trigonal phosphorus pentoxide (P321) by DFT-r2SCAN -> magnetic moment 0.00 μB per atom
InZr4N5 (R-3m) by DFT-r2SCAN -> magnetic moment 0.00 μB per atom